Calculated properties

At the GW (G0W0 from PBE) level, lanthanum scandium aluminum oxide (LaScAl₂O₆) [P4/mmm, #123] (1 + 1 superlattice) shows a computed band gap of 3.71 eV.

At the mBJ level, indium gallium vanadium oxide (InGaV₂O₈) [P2, #3] (1 + 1 superlattice) shows a computed band gap of 2.35 eV.

At the HISS level, Ca2Rh2SiGeN2 [P4mm] (1 + 1 superlattice) shows a computed band gap of 0.00 eV.

At the DFT-HSE06 level, Pd₂S₂SeTe [P2₁, #4] (2 + 2 superlattice) shows a computed band gap of 1.54 eV.

At the PBEsol+DMFT level, α2-trititanium aluminide shows a computed band gap of 0.00 eV. Measurements on Ti3Al (P63/mmc) find a band gap of 0 eV (metallic, no gap).

According to mBJ, lanthanum tantalate (LaTaO₄) [Cmc2₁, #36] has a computed band gap of 4.30 eV.

According to DFT-r2SCAN, lutetium scandium selenide (LuScSe₂) [P6̄m2, #187] (2 + 2 superlattice) has a computed band gap of 0.00 eV.

At the DFT-PBEsol level, the Hf-Ta-Mn compound HfTaMn₂ [P4/mmm, #123] shows a computed band gap of 0.00 eV.